{"compound": "wurtzite AlN", "space_group": "P63mc", "system": "Ti on Al's site next to Zr on Al's site, charge -1, spin 1/2, about Cs symmetry, nucleus: N with 3 Al at 1.87 to 1.89 Å, 1 Ti at 2.09 Å and 1 Zr at 2.59 Å, 2.59 Å from the atom with the most spin", "method": "PBEsol on HSE06 geometries", "remark": "the ground state is unsure; the sign means little, as η is near 1", "¹⁴N NQCC [MHz]": 0.70}
{"compound": "amorphous Ga2O3", "system": "O atom (bonded to 3 Ga; 3.91 Å from the defect) at interstitial H (charge -1; as a hydroxyl; nearest metals Ga at 2.5 Å, Ga at 2.5 Å, Ga at 2.8 Å, Ga at 2.9 Å and Ga at 3.1 Å)", "method": "HSE06 on r2SCAN geometries", "remark": "such values missed their lab check; a learned potential made the glass; metals trap two of the electrons", "¹⁷O quadrupolar coupling constant C_Q [MHz]": 3.91}
{"compound": "monoclinic ZrO2", "space_group": "P21/c, no. 14", "system": "Ta substituting for Zr, charge 0, spin 1/2, about C1 symmetry, nucleus: Zr with 7 O at 2.05 to 2.28 Å, 3.44 Å from the atom with the most spin", "method": "HSE06", "remark": "not checked against measurements", "C_Q(⁹¹Zr) [MHz]": -23.2, "quadrupole asymmetry parameter": 0.14}
{"compound": "α-cristobalite SiO2(101) slab bearing 4.9 single silanols (≡Si-OH) per square nanometer of surface", "system": "gain peak (mostly the antisymmetric C-H stretch of CH3 bonded to N; the 3rd highest in wavenumber of 3 such) in the infrared difference spectrum (after less before, reacting groups only, field normal to the surface, 20 cm-1 line width) of the step O-H* + HfCp(NMe2)3 → O-Hf(NMe2)3* + CpH, 1.6 nm² cell", "method": "r2SCAN+rVV10", "remark": "not checked against measurements; the product may have lower forms", "increase in infrared intensity per cell (equivalent single line of the same height) [km/mol]": 67}
{"compound": "gaseous SnCl3(OEt)", "system": "name: trichloro(ethoxo)tin", "method": "CCSD(T)//ωB97X-D3(BJ)", "remark": "not checked against measurements; the ion is at best metastable", "adiabatic ionisation potential (AIP) [eV]": 9.96}
{"compound": "hydroxylated α-Al2O3(0001), with 15.3 bridging OH per nm²", "system": "band of the Si-N stretch of N bonded to two C and Si (one mode per cell) at the reacting site before the step O-H* + O-SiMe2(NMe2)* → (O)2SiMe2* + HNMe2 (earlier: SiMe2(NMe2)2 binds at O-H and loses NMe2 as HNMe2), 1.4 nm² cell", "method": "r2SCAN+rVV10", "remark": "such values missed their lab check in r2SCAN+rVV10; less sure, as it couples to atoms that were held", "wave number (harmonic) [cm⁻¹]": 618}
{"compound": "TiN", "space_group": "Fm-3m", "system": "C trapped at a vacancy of Ti, C next to 1 N, host N displaced off the lattice sites, including the vacancy's formation, C taken from CH4 with release of H2, removed Ti referred to the pure element", "method": "r²SCAN", "remark": "not checked against measurements", "heat of solution without zero-point correction [eV]": 8.82, "E_sol (with ZPE) [eV]": 8.31}
{"compound": "rutile GeO2", "space_group": "P42/mnm, no. 136", "system": "N substituting for O, net spin 0 μB at charge +5 and 1 μB at charge +4, in a metastable form at charge +4", "method": "HISS", "remark": "it has rearranged away from the named sites; the same atoms are lower as another defect; an unsure charge correction", "ΔQ (+5/+4) [amu^½ Å]": 2.74, "ΔR_max between charge states +5 and +4 [Å]": 0.28}
{"compound": "O-transfer step from adsorbed CHC(O)CCHCO to the Ir(100) surface, CHC(O)CCHCO* → CHC(O)CCHC* + O*", "method": "rev-vdW-DF2", "C-O bond length in the transition state (breaking bond) [Å]": 2.03, "imaginary frequency of the transition state (magnitude, rigid slab) [cm⁻¹]": 385, "net atomic Bader charges summed over the adsorbate in the transition state [e]": -1.32, "ZPE difference between transition state and initial state [eV]": -0.03}
{"compound": "gas-phase protolysis PtH(CH3)2Cp + H2 → PtH2(CH3)Cp + CH4", "method": "r2SCAN-D4//ωB97X-D3(BJ)", "remark": "the same calculation in ωB97M-V missed its lab check on transition metals' reaction enthalpies", "ΔH_r(T = 298 K) [kJ/mol]": -76.0}
{"compound": "(-111) surface of β-ZrF4", "system": "ligand transfer F* + TiCl4 → Cl* + TiFCl3, which hands Cl to a top Zr atom (originally bonded to 6 F), 1.80 nm² cell", "method": "r2SCAN+rVV10", "remark": "not checked against measurements", "reactant adsorption energy before reaction (negative means binding) [eV]": -0.52, "ΔE_rxn (separated reactants → separated products) [eV]": 0.06, "reaction energy from the separated reactants to the adsorbed products, before desorption [eV]": -0.68, "desorption energy (E_des) of the gas-phase product [eV]": 0.74}
{"compound": "dissociation step *Zn(C2H5)2 → *Zn(C2H5) + *C2H5 on O/Ru(0001) with 9.8 O atoms per nm² already on the surface", "system": "1.02 nm² cell", "method": "harmonic transition-state theory on optB88-vdW//rev-vdW-DF2", "remark": "the same calculation in rev-vdW-DF2 missed its lab check on clean surfaces' barriers; any barrier to entering the layer is left out; may be too fast, as any rise to the separated fragments isn't counted", "log10 of the reactive sticking probability at 300 °C, assuming no blocking by the layer": 0.0}